First-principles data

rhombohedral Ga$_3$RuMg$_2$ (R$\bar{3}$m, no. 166), biaxially strained by -3% in the (0001) plane, cell otherwise fixed by hybrid DFT (HSE06) → density of states within about 0.2 eV of the Fermi level 0.259 states/eV per atom, energy relative to the unstrained cell 21.75 meV/atom, mean in-plane stress, positive in tension -7.679 GPa
PbCd2S3 (Imm2), +3% uniaxial strain along [001] by DFT (PBEsol) → lowest optical phonon at the zone centre (negative if imaginary) 24.99 cm⁻¹, mean electronic relative permittivity 6.585, long-wavelength refractive index (mean over directions) 2.566
orthorhombic MoMg$_3$P$_4$ (Pmn2$_1$, no. 31), +0.5% uniaxial deformation along [100] by DFT (r2SCAN) → calculated band gap 0.88 eV
Ta10VMo (I4/mmm) by DFT (r2SCAN) → volume 17.4 Å³/atom
orthorhombic CdSr$_2$O$_3$ (Immm, no. 71) by DFT (PBEsol) → lowest optical phonon at the zone centre (negative if imaginary) 70.48 cm⁻¹, mean electronic relative permittivity 4.651, long-wavelength refractive index (mean over directions) 2.157
tetragonal ZnTi (P4/nmm, no. 129), cell parameters taken from TiAg by rMS-RPBEl → density of states within about 0.2 eV of the Fermi level 0.911 states/eV per atom
Mg3HgTe4 (P-43m) by B1WC → calculated band gap 2.03 eV
monoclinic molybdenum(III) iodide (C2/m, no. 12) by PBEsol+DMFT → largest lasting moment of a d shell in the paramagnet 2.903 μB, largest instantaneous moment of a d shell 3.129 μB